Li$_3$Au in Fm$\bar{3}$m / PET-OMat-S (machine-learned potential) / K$_0$ 35 GPa
ordered In$_{0.5}$Ga$_{0.25}$Al$_{0.25}$Sb in Pmm2 / PBEsol / K$_0$ 45 GPa
Li2SiO3 in Cmc21 / PBE / K$_0$ 74 GPa
Na2GeO2 in P212121 / PBEsol / K$_0$ 41 GPa